Calculated properties

GGA-PBEsol gives P$_\text{C}$ (next to 4 Si) in SnSi$_3$C$_2$Ge$_2$ (Pmm2) (sublattice concentration 1/8) (remark: doubtful) a c-axis length of 10.97 angstrom. r²SCAN gives ferroelectric LiTaO3 (R3c) (remark: doubtful: two programs disagree under PBEsol) a c-axis length of 13.81 angstrom. As measured, LiTaO3 (R3c) has a = 5.154, c = 13.781 Å (single crystal, 298 K, congruent composition). rev-vdW-DF2 predicts that α-molybdenum ditelluride (+2% biaxial strain in the (0001) plane) (remark: doubtful) has a c-axis length of 13.93 angstrom. In the lab, unstrained MoTe2 (2H, P63/mmc) shows a = 3.519, c = 13.964 Å (slightly Te-deficient, MoTe2-x with x 0.01 to 0.1). GGA-PBE gives F$_\text{O}$ (next to 2 Zr) in NbZrO$_4$ (P-4m2) (sublattice concentration 1/16) a c-axis length of 5.291 angstrom, an average distance from the dopant site to its 2 nearest neighbors of 2.086 angstrom and a relative variation of the volume per atom of 2.805 %.